Compound & Space group & Method & Bulk modulus B [GPa] \\
\hline
Al$_{4}$Fe$_{2}$O$_{9}$ & P$\bar{3}$c1 & r²SCAN & 241 \\
Pr$_{2}$CaSi$_{2}$ & P4/mbm & r²SCAN & 63 \\
Rh$_{4}$Mg$_{3}$Sb & R$\bar{3}$m & r²SCAN & 147 \\
Pt$_{7}$Ho$_{3}$Ge$_{4}$ & C2/m & r²SCAN & 157 \\
Zn$_{2}$IrSc$_{3}$ & Cmmm & r²SCAN & 105 \\
Ni$_{2}$Ca$_{5}$P & I4/mcm & r²SCAN & 42 \\
V$_{2}$TiC & Cmcm & r²SCAN & 226 \\
BeCdSn2P4 & I-4 & r²SCAN+rVV10 & 74 \\
Ca2NiO4 & I4/mmm & r²SCAN & 138 \\
Ta3Nb2 & I4/mmm & r²SCAN & 192 \\
NiKPO$_{4}$ & Pna2$_{1}$ & r²SCAN+U & 59 \\
aluminate sodalite Al$_{6}$Cd$_{4}$O$_{12}$S & - & r²SCAN & 108 \\